With PBEsol, we obtain for AlIn2MgSr (space group I-4m2, No. 119) an elastic stiffness coefficient c33 of 94.06 GPa, an elastic stiffness coefficient c44 of 34.72 GPa, an isotropically averaged Drude plasma energy of 4.232 eV, an intraband plasma energy for polarisation parallel to the basal plane of 4.771 eV, a bare c-axis plasma frequency ωp,c of 2.865 eV and an orientationally averaged ρλ figure of merit of 23.30 10⁻¹⁶ Ω m².
Calculations on CsI6InSr (space group P312, No. 149) with PBEsol yield an elastic stiffness coefficient c33 of 6.99 GPa, an elastic stiffness coefficient c44 of 3.98 GPa, a VRH Poisson's ratio of 0.375, a longitudinal wave velocity of the polycrystalline aggregate of 1.687 km s⁻¹, a speed of sound (shear waves, polycrystal) of 0.754 km s⁻¹ and a θD from elastic constants of 68.22 K.
Calculations on CuCdAs (space group P63mc) with HSEsol yield an elastic stiffness coefficient c33 of 105.2 GPa, an elastic stiffness coefficient c44 of 11.94 GPa, a VRH Poisson's ratio of 0.348, a longitudinal wave velocity of the polycrystalline aggregate of 3.880 km s⁻¹, a speed of sound (shear waves, polycrystal) of 1.875 km s⁻¹ and a θD from elastic constants of 230.2 K.
With PBEsol, we obtain for N2TaY (space group P63/mmc, No. 194) an elastic stiffness coefficient c33 of 521.2 GPa, an elastic stiffness coefficient c44 of 182.9 GPa, a VRH Poisson's ratio of 0.228, a longitudinal wave velocity of the polycrystalline aggregate of 6.902 km s⁻¹, a speed of sound (shear waves, polycrystal) of 4.095 km s⁻¹ and a θD from elastic constants of 592.7 K.
With PBEsol, we obtain for Sc4NiIr3 (space group I4/mmm) an elastic stiffness coefficient c33 of 211.7 GPa, an elastic stiffness coefficient c44 of 79.56 GPa, a VRH Poisson's ratio of 0.329, a longitudinal wave velocity of the polycrystalline aggregate of 4.868 km s⁻¹, a speed of sound (shear waves, polycrystal) of 2.457 km s⁻¹ and a θD from elastic constants of 325.4 K.
Calculations on CaHf2Ir2 (space group I4/mmm, No. 139) with PBEsol yield an elastic stiffness coefficient c33 of 211.7 GPa, an elastic stiffness coefficient c44 of 30.78 GPa, an isotropically averaged Drude plasma energy of 3.629 eV, an intraband plasma energy for polarisation parallel to the basal plane of 3.319 eV, a bare c-axis plasma frequency ωp,c of 4.181 eV and an orientationally averaged ρλ figure of merit of 16.93 10⁻¹⁶ Ω m².
With PBEsol, we obtain for ScPd2Mg2 (space group P-3m1) an elastic stiffness coefficient c33 of 128.3 GPa, an elastic stiffness coefficient c44 of 33.17 GPa, an isotropically averaged Drude plasma energy of 5.027 eV, an intraband plasma energy for polarisation parallel to the basal plane of 4.973 eV, a bare c-axis plasma frequency ωp,c of 5.134 eV and an orientationally averaged ρλ figure of merit of 11.84 10⁻¹⁶ Ω m².
With HSE06, we obtain for OScTi (space group P4/nmm, No. 129) an elastic stiffness coefficient c33 of 205.8 GPa, an elastic stiffness coefficient c44 of 122.1 GPa, a VRH Poisson's ratio of 0.278, a longitudinal wave velocity of the polycrystalline aggregate of 7.721 km s⁻¹, a speed of sound (shear waves, polycrystal) of 4.285 km s⁻¹ and a θD from elastic constants of 601.7 K.
With PBEsol, we obtain for Cd3InPt4 (space group I4/mmm, No. 139) an elastic stiffness coefficient c33 of 233.2 GPa, an elastic stiffness coefficient c44 of 68.94 GPa, a VRH Poisson's ratio of 0.344, a longitudinal wave velocity of the polycrystalline aggregate of 4.034 km s⁻¹, a speed of sound (shear waves, polycrystal) of 1.967 km s⁻¹ and a θD from elastic constants of 257.0 K.
Calculations on ReRhZr2 (space group P4/mmm, No. 123) with PBEsol yield an elastic stiffness coefficient c33 of 323.2 GPa, an elastic stiffness coefficient c44 of 66.62 GPa, a VRH Poisson's ratio of 0.322, a longitudinal wave velocity of the polycrystalline aggregate of 5.160 km s⁻¹, a speed of sound (shear waves, polycrystal) of 2.645 km s⁻¹ and a θD from elastic constants of 341.3 K.
With PBEsol, we obtain for CoGaIr2 (space group P4/mmm, No. 123) (remark: not the ground state) an elastic stiffness coefficient c33 of 395.0 GPa, an elastic stiffness coefficient c44 of 157.6 GPa and a largest atomic spin magnetic moment of 1.137 Bohr magnetons.
With PBEsol, we obtain for Zr2VC3 (space group I4/mmm) an elastic stiffness coefficient c33 of 547.5 GPa, an elastic stiffness coefficient c44 of 160.7 GPa, an isotropically averaged Drude plasma energy of 4.303 eV, an intraband plasma energy for polarisation parallel to the basal plane of 4.121 eV, a bare c-axis plasma frequency ωp,c of 4.646 eV and an orientationally averaged ρλ figure of merit of 12.38 10⁻¹⁶ Ω m².